Computed values

TASK gives a Si vacancy near the interface of SiO2 on Si0.75Ge0.25(001) strained to Si (3.5 Å into the Si0.75Ge0.25 from interface 1) (remark: one site in one model; one charge is only metastable; the defect moves or rebonds away from this site; a nearby site is lower; a lower state of another sort isn't counted; the same calculation in HSE06 missed its lab check) a thermodynamic charge transition level ε(+2/+1) referenced to the Si₀.₇₅Ge₀.₂₅ valence band maximum of -0.08 eV.